Computed values

[PET-OMAD-S (machine-learned potential)] TaN (P63mc): energy relative to the P-62m structure = 436.1 meV/atom
[SevenNet-l3i5 (machine-learned potential)] disodium disulfide (Pm-3m): energy relative to the P-62m structure = 385.5 meV/atom
[PET-MAD-S 1.6+D3(BJ) (machine-learned potential)] BaI2 (P-3m1): energy relative to the P-62m structure = 105.7 meV/atom